Computed values

| crystal | space group | system | method | remark | result |
|---|---|---|---|---|---|
| sellaite (MgF2) | - | H incorporated on the F sublattice (H_F) | HSE06 | - | highest thermodynamically stable charge state 2 e; lowest stable charge state 0.00 e |
| diamond cubic Si | Fd-3m | F on Si's site | r2SCAN with HSE06 band edges | - | highest thermodynamically stable charge state 1 e; lowest stable charge state -1 e |
| α-TeO2 | P41212 | Si incorporated on the Te sublattice (Si_Te) | DD-RSH-CAM | a further charge may be stable | highest thermodynamically stable charge state 0.00 e; lowest stable charge state -2 e |
| YAG (Y3Al5O12) | - | In incorporated on the Y sublattice (In_Y) | r2SCAN with HSE06 band edges | a further charge may be stable | highest thermodynamically stable charge state 1 e; lowest stable charge state 0.00 e |
| rutile GeO2 | P42/mnm | interstitial Mg | HSE06 | a further charge may be stable; a lower state may be missing; this method missed its lab check | highest thermodynamically stable charge state 2 e; lowest stable charge state 0.00 e |
| chlorine atom replacing selenium in a free-standing 1T-PtSe2 monolayer | - | - | dielectric-dependent range-separated hybrid r2SCAN | - | q_max (stable charge states) 1 e; most negative stable charge state -1 e |
| 2H-MoS2 | P63/mmc | Sr on Mo's site | DD-RSH-CAM | a further charge may be stable | highest thermodynamically stable charge state 0.00 e |
| rhombohedral Pb2ZrTiO6 | R3m | Nb incorporated on the Zr sublattice (Nb_Zr) | r2SCAN with HSE06 band edges | this method missed its lab check | highest thermodynamically stable charge state 1 e |